{"compound": "Mg3SeS2", "space_group": "#71", "method": "r2SCAN meta-GGA", "mean atoms-in-molecules (AIM) basin volume for Mg [Å3]": 5.8, "mean atoms-in-molecules (AIM) basin volume for Se [Å3]": 33.1, "mean atoms-in-molecules (AIM) basin volume for S [Å3]": 30.4}
{"compound": "Cu3Mg2P", "space_group": "#194", "method": "r2SCAN meta-GGA", "magnesium electric field gradient (Vzz) [×10²¹ V/m²]": -1.40, "electric field gradient asymmetry η at the magnesium nucleus": 0.00, "Mg quadrupolar coupling constant CQ (absolute value) [MHz]": 6.74, "highest pure quadrupole resonance frequency of magnesium [MHz]": 2.02, "copper electric field gradient (Vzz) [×10²¹ V/m²]": -2.43, "electric field gradient asymmetry η at the copper nucleus": 0.91}
{"compound": "PtPd9La3B2", "space_group": "#164", "method": "r2SCAN meta-GGA", "plasma energy ħω_p [eV]": 2.74, "RMS Fermi velocity [×10⁵ m/s]": 4.01, "resistivity–mean free path product (ρλ) [×10⁻¹⁶ Ω m²]": 28.4, "ħω_p,min [eV]": 2.55, "Drude plasma energy (maximum over directions) [eV]": 3.08, "product of resistivity and electron mean free path along the most favourable axis [×10⁻¹⁶ Ω m²]": 23.5}
{"compound": "Ga2Nb2Ta", "space_group": "#127", "method": "r2SCAN meta-GGA", "average QTAIM charge of Ta [e]": 0.46, "average QTAIM charge of Nb [e]": 0.76, "average QTAIM charge of Ga [e]": -0.99}
{"compound": "RbPuCl6", "space_group": "P-31c", "method": "r²SCAN+U", "Cl quadrupolar coupling constant CQ (absolute value) [MHz]": 19.1, "highest pure quadrupole resonance frequency of chlorine [MHz]": 9.57}
{"compound": "AlAuBa2", "space_group": "#160", "method": "r²SCAN+rVV10", "plasma energy ħω_p [eV]": 2.75, "RMS Fermi velocity [×10⁵ m/s]": 4.11, "resistivity–mean free path product (ρλ) [×10⁻¹⁶ Ω m²]": 29.2, "ħω_p,min [eV]": 1.95, "Drude plasma energy (maximum over directions) [eV]": 3.07, "product of resistivity and electron mean free path along the most favourable axis [×10⁻¹⁶ Ω m²]": 24.2}
{"compound": "Cu13CrGe3S16", "space_group": "P-43n", "method": "r2SCAN meta-GGA", "plasma energy ħω_p [eV]": 1.18, "RMS Fermi velocity [×10⁵ m/s]": 1.73, "resistivity–mean free path product (ρλ) [×10⁻¹⁶ Ω m²]": 75.2, "spin polarization of the current [%]": -76}
{"compound": "BaBi2O4", "space_group": "R-3m", "method": "r²SCAN+rVV10 shifted to the HSE06 gap", "absorption threshold for vertical transitions at α = 1 μm⁻¹ [eV]": 3.58, "calculated onset–gap separation (E_onset − E_gap) [eV]": 0.42, "absorption threshold for vertical transitions at α = 10 μm⁻¹ [eV]": 3.71, "α_direct at λ = 589 nm [per μm]": 0.00, "η_max of an ideal 0.5 μm thick solar cell (direct transitions only) [%]": 0.8}